Calculated properties

formula	space group	method	lowest optical phonon at the zone centre (negative if imaginary) [cm⁻¹]
tetragonal LiAgSO4	I-4	MACE-MPA-0 (machine-learned potential)	68.69